Calculated properties

Crystal	Space group	Case	Method	Remark	log₁₀[D(100 °C)/(m² s⁻¹)]	log₁₀[D(400 °C)/(m² s⁻¹)]	log₁₀[D(800 °C)/(m² s⁻¹)]	Activation energy for diffusion from the Arrhenius slope at 400 °C [eV]	log10 of the diffusion pre-exponential factor D_0 (m²/s) at 400 °C
TaN	P-62m	Br migration by the interstitial mechanism, at rest Br takes a site of N and pushes that atom out, in the slowest direction, within the (001) plane	RPBE + harmonic transition-state theory on rescaled r²SCAN geometries and vibrations	not checked against measurements; the small cell strains the interstitial, raising its energy; the small cell strains the saddle, raising its energy; one saddle of the network is mostly a move of host atoms, with an assumed prefactor; a lower path may have been missed; most of the impurity would be trapped at vacancies, so a measured diffusivity would be lower	-64.3	-38.2	-26.1	4.34	-5.8